Computed values

Crystal, Symmetry, System, Method, Remark, Result
In5As2Sb3, R3m, "magnesium-for-indium substitution (site 2 of 5), 20% Mg doping", PBEsol, doubtful, density of states N(E) averaged over approximately EF ± 0.4 eV 0.314 states/eV per atom
B2 FeRh, -, -, LDA, doubtful, density of states N(E) averaged over approximately EF ± 0.4 eV 1.167 states/eV per atom; spin polarisation of the electronic states near the Fermi level -52.53 %
TaNb, Pm-3m, -, PBEsol, -, density of states N(E) averaged over approximately EF ± 0.4 eV 1.327 states/eV per atom; ΔH_mix from the Im-3m end members Ta and Nb -3.122 meV atom⁻¹
B11 TiCu, -, "neutral titanium-site vacancy, 32 atoms/cell", LDA, -, density of states N(E) averaged over approximately EF ± 0.4 eV 0.744 states/eV per atom